Simulation summary

| Compound | Case | Method | Remark | Result |
|---|---|---|---|---|
| gas-phase reaction Ru(CO)5 → Ru(CO)4 + CO | - | r²SCAN-D4//PBE0-D3(BJ) | the same calculation in ωB97M-V missed its lab check | enthalpy of reaction at 298 K 145.1 kJ mol⁻¹ |
| hydroxylated α-Al2O3(0001), with 15.3 bridging OH per nm² | band of the C-H stretch of CH bonded to two C and Hf (the lower in wavenumber of 2 such; one mode per cell) at the reacting site after the step O-H* + Hf(MeCp)2Me(OMe) → O-Hf(MeCp)2(OMe)* + CH4, 1.4 nm² cell | DFT (PBEsol) | such values missed their lab check in r2SCAN+rVV10; the product may have lower forms | ω_harm 3039 1/cm |
| Pnma Rh2Si(010) with one adsorbed H atom per cell | simulation cell covering 80 Å² of surface | LAK + Boltzmann transport | the same calculation in r2SCAN missed its lab check on pure metals; a wider cell would probably scatter more | diffuse scattering fraction 1 - p (0 for specular scattering) 0.548; Δρ·d per surface, thick-film limit, averaged over current directions 13.12 μΩ cm nm; (ρ_film − ρ_0)·t/2 for a thick film with two identical surfaces, j ∥ [100] 17.75 μΩ cm nm; (ρ_film − ρ_0)·t/2 for a thick film with two identical surfaces, j ∥ [001] 8.49 μΩ cm nm; cross section for diffuse scattering per defect 7.1 Å²; Δ(ρd) at 1 defect/nm², relative to the clean surface 1.69 μΩ cm nm |
| single adatom of Mo on Co(0001) with one quarter of its top-layer sites taken by Zr | - | r²SCAN+rVV10 | not checked against measurements; functionals disagree on its spin; the added element's arrangement is assumed | surface migration energy by the hopping mechanism, easiest direction 0.820 eV |
| rutile TiO₂ supercell (12 formula units) containing 1 oxygen vacancy and 2 Al substituting for Ti | most favorable arrangement found, no external stress | DFT (PBEsol) | not checked against measurements | energy relative to 0.833 rutile TiO2 + 0.083 corundum Al2O3 138.1 meV per formula unit |
| 180° wall between polar domains on the (112̄0) plane of wurtzite Al₀.₆₆₇Y₀.₃₃₃N | armchair 180° wall, one random site decoration, 240 sites | r²SCAN on r²SCAN+rVV10 geometries | not checked against measurements | domain wall energy 202 mJ/m²; average barrier to domain-wall displacement by one step with the wall constrained to stay planar 171 mJ/m² |
| aqueous [CoCl(H2O)5]⁺ | octahedral, quartet | B3LYP-D4/C-PCM with no outer waters | - | bond distance R(Co–Cl) 2.375 Å; shortest bond distance between cobalt and an aqua ligand 2.139 Å; longest Co–O(H2O) bond 2.157 Å |
| SiH adlayer on the Pt(111) surface | 1.29 nm² of surface per periodic cell | RPBE//rev-vdW-DF2 | the surface itself rearranges; at best metastable in rev-vdW-DF2; may be far too high, as forms that rebuild the surface were set aside | ΔE_f per adsorbate at 9.3 nm^-2 vs. SiH₄(g) and H₂(g), mean -1.23 eV; ΔE_f per adsorbate at 10.1 nm^-2 vs. SiH₄(g) and H₂(g), mean -1.05 eV |